Computed values

Calculations on P on Si's site at the stacking fault on (0001) in TaSi2 (space group P6222) (with a shift of 1/6[2-1-10]) with RPBE on r2SCAN geometries (remark: not checked against measurements) yield a segregation energy at the site closest to the fault plane (negative = bound) of -0.112 eV and a minimum segregation energy among sites near the fault, negative if attractive of -0.161 eV.
With RPBE on r2SCAN geometries, we obtain for substitutional W solute on the Ru site at a coherent (111) twin boundary in Ru (space group No. 225) (remark: not checked against measurements; the reference site may not be converged) a segregation energy at the site closest to the fault plane (negative = bound) of -0.038 eV and a minimum segregation energy among sites near the fault, negative if attractive of -0.040 eV.
With r²SCAN, we obtain for substitutional Ge on the As site at the (111) intrinsic stacking fault in AlAs (space group No. 216) (q = -1) (remark: not checked against measurements) a dopant segregation energy at the site closest to the fault plane, taken from the side of the polar fault with the lower dopant energy, negative values meaning segregation is favored of 0.020 eV and a minimum segregation energy over sites near the planar fault, for the side of the polar fault on which the defect has the lower energy, negative if bound to the fault of -0.002 eV.
Calculations on substitutional C solute on the Si site at a coherent (111) twin boundary in CSi (space group No. 216) (twinned by rotation, not reflection, net charge 0) with PBEsol on r2SCAN geometries (remark: not checked against measurements) yield a segregation energy at the site closest to the fault plane (negative = bound) of 0.031 eV and a minimum segregation energy among sites near the fault, negative if attractive of -0.026 eV.
Calculations on In on Si's site at the stacking fault on (110) in MoSi2 (space group I4/mmm) (with a shift of 1/4[1-11]) with RPBE on r2SCAN geometries (remark: not checked against measurements) yield a segregation energy at the site closest to the fault plane (negative = bound) of 0.004 eV and a minimum segregation energy among sites near the fault, negative if attractive of -0.045 eV.
With PBEsol on r2SCAN geometries, we obtain for tin on the gold sublattice at the γus configuration for (111) slip by 1/6[11-2] in Au (space group No. 225) (remark: not checked against measurements) a segregation energy at the site closest to the fault plane (negative = bound) of -0.112 eV.
Calculations on Te_O at the inversion domain boundary with the IDB* structure on the (10-10) plane in OZn (space group No. 186) (q = 0) with PBEsol on r2SCAN geometries (remark: not checked against measurements) yield a segregation energy at the site closest to the fault plane (negative = bound) of 0.054 eV and a minimum segregation energy among sites near the fault, negative if attractive of -0.019 eV.
Calculations on B on Ge's site at the I3 (T2) stacking fault on (0001) in Ge (space group P63/mmc) (charge -1) with r2SCAN (VASP) (remark: not checked against measurements) yield a segregation energy at the site closest to the fault plane (negative = bound) of -0.012 eV and a minimum segregation energy among sites near the fault, negative if attractive of -0.063 eV.
With PBEsol on rescaled r2SCAN geometries (VASP), we obtain for substitutional Sb solute on the As site at a coherent (111) twin boundary in AsB (space group No. 216) (twinned by rotation, not reflection, net charge 0) (remark: not checked against measurements) a segregation energy at the site closest to the fault plane (negative = bound) of -0.059 eV.
With r²SCAN, we obtain for substitutional In solute on the C site at a coherent (111) twin boundary in C (space group No. 227) (net charge 0, dopant plus its carrier, as at high doping levels) (remark: not checked against measurements) a segregation energy at the site closest to the fault plane (negative = bound) of -0.507 eV.
With PBEsol on r2SCAN geometries, we obtain for Ga-site Fe at the (0001) ESF in GaN (space group No. 186) (q = 0) (remark: not checked against measurements) a segregation energy at the site closest to the fault plane (negative = bound) of -0.015 eV and a minimum segregation energy among sites near the fault, negative if attractive of -0.019 eV.
With RPBE on r2SCAN geometries, we obtain for Re on Mo's site at the top of the slip by 1/2[11-1] on (112) in Mo (space group Im-3m) (remark: not checked against measurements) a segregation energy at the site closest to the fault plane (negative = bound) of -0.182 eV.